Computed values

formula; space group; case; functional; result
As; Cmce; sheet, 2 layers; PBE+D3(BJ); cleavage energy Ecl 0.67 J/m²
ordered InAl0.5Ga0.5O3; P-6m2, hexagonal; V_O (q = 0) (next to 3 Ga), 30-site supercell; HSE06@PBE; "theoretical largest energy gap near the Fermi level 2.461 eV; theoretical gap between the highest occupied and lowest unoccupied levels 2.461 eV"
MnCoPd2; Pmmm; (110) surface, 4.4 Å film; DFT (PBE); net spin moment 1.70 μ_B/atom
Cu2AsBr; P3m1; (11-20) surface, 8.9 Å film; RPBE; density of electronic states g(E) within roughly 0.2 eV on either side of the Fermi level 0.531 states/eV per atom
LaYAl2O6; R32; Cd substituting for Al, 1 in 8; DFT (PBEsol); "total spin magnetic moment of the cell 1 μ_B; largest local magnetic moment (spin contribution) 0.119 μ_B"
CrB-type tungsten monoboride; -; V_B (q = 0), 28-site supercell; DFT (r2SCAN); density of electronic states g(E) within roughly 0.4 eV on either side of the Fermi level 0.357 states/eV per atom
Ti2MnFe9N3; P-3m1, trigonal; -; DFT (LDA); "density of electronic states g(E) within roughly 0.4 eV on either side of the Fermi level 1.002 states/eV per atom; spin polarization ratio near the Fermi energy 25.00 %; largest local magnetic moment (spin contribution) 3.519 μ_B"
Th2Co3Au; P-6m2, hexagonal; -; DFT (r2SCAN); net spin moment 0.60 μ_B/atom